DFT results

We ran optB86b-vdW on r²SCAN geometries on the point defect Ge_Ti in intermetallic RuTi (Pm-3m, #221) (remark: not checked against measurements) and found that its solution energy (against bulk Ge and bulk Ti) is 0.42 eV.
We ran RPBE on rescaled r²SCAN geometries on the point defect P_i in cobalt silicide CoSi2 (Fm-3m, #225) (ground-state configuration, P kicks out Co and occupies its site, 1 Co + 8 Si neighbours, host Co off lattice sites, μ_P from P2(g)) (remark: not checked against measurements) and found that its solution energy (without zero-point energy) is 0.41 eV and its solution energy (with zero-point energy from r2SCAN) is 0.44 eV.
We ran r²SCAN on the point defect Ti_Al in intermetallic AuAl2 (Fm-3m, #225) (element-rich limits at μi = μi(pure element) or where a vacancy formation energy reaches zero, other compounds neglected) (remark: not checked against measurements) and found that its solution energy (Au-rich, Ti from bulk Ti) is -0.24 eV and its solution energy (Al-rich, Ti from bulk Ti) is 0.49 eV.
We ran r²SCAN+rVV10 on rescaled r²SCAN geometries on the point defect Cl_i in niobium nitride Nb2N (P-31m, #162) (preferred site, Cl chemical potential from Cl2(g)) (remark: not checked against measurements; the lowest interstitial has a host atom off its site, which may take a high barrier to reach; in the undisturbed crystal it would dissolve less, bind to vacancies more strongly and perhaps move faster) and found that its solution energy (without zero-point energy) is 3.50 eV and its solution energy (with zero-point energy from r2SCAN) is 3.54 eV.
When H bound to the Ta vacancy in tantalum silicide TaSi2 (P6_222, #180) (H adjacent to 2 Si and 1 Ta, including the cost of creating the Ta vacancy, relative to gas-phase H2 and pure tantalum) is calculated with r²SCAN (remark: not checked against measurements), the solution energy (without zero-point energy) is 3.81 eV and the solution energy (with zero-point energy) is 3.85 eV.
When an excess Ge atom in non-crystalline In2O3 (charge state q = +4, electron chemical potential at midgap, average over the cells' most stable sites) is calculated with r²SCAN (remark: not checked against measurements; a learned potential made the glass), the solution energy (against bulk Ge) is -4.37 eV and the solution energy (against a free Ge atom) is -8.25 eV.
We ran HSE06 on r²SCAN geometries on an extra Mg atom in amorphous La2Si2O7 (charge 0, mean over cells' lowest sites) (remark: not checked against measurements; a learned potential made the glass; the glass settled further in some cells) and found that its solution energy (against a free Mg atom) is -1.81 eV.
When an excess Co atom in non-crystalline Nb2O5 (charge state q = +3, electron chemical potential at midgap, average over the cells' most stable sites) is calculated with r²SCAN (remark: not checked against measurements; a learned potential made the glass; the glass settled further in some cells), the solution energy (against bulk Co) is -1.55 eV and the solution energy (against a free Co atom) is -6.18 eV.